Computed values

| crystal | symmetry | system | functional | remark | result |
|---|---|---|---|---|---|
| Ga3PAsSb | Pmn21, #31 | lead at the gallium position (Pb_Ga) (next to 1 As, 2 P and 1 Sb), 1 out of 12 | MS-PBEl | doubtful: it includes the strain energy of another functional's geometry | substitution energy 1.54 eV |
| Li8Be4Sn3Ge | P-43m | - | MACE-MPA-0 (machine-learned potential) | - | bulk modulus 49 GPa |
| ordered PtSe1.4Te0.6 | Cm, #8 | 2D sheet, 1 ML | r²SCAN+D3(BJ) | - | energy of formation -0.30 eV per atom |
| SrBa2Cl6 | P-62m, #189 | sulfur at the chlorine position (S_Cl) (12-fold site), dopant: S, 8.33% | DFT (PBEsol) | - | net spin moment of the cell 1 μB; largest spin moment on one atom 0.708 μB |
| GaCu2Zr (10-10) | P63/mmc, #194 | 3.6 Å thick layer | DFT (r2SCAN) | - | surface energy 2.17 J/m² |
| Ga2Pt2ScSr | P-3m1, #164 | - | DFT (PBEsol) | - | volume 20.2 Å³ per atom |
| CaNiGe | P4/nmm | (100) surface, 8.3 Å film | DFT (r2SCAN) | - | work function 3.27 eV |
| Nb2TaTiC3 | R3m, #160 | neutral titanium vacancy (V_Ti), vs. pure elements, 28 atoms/cell | PET-OMAD-S (machine-learned potential) | - | defect formation energy 7.28 eV |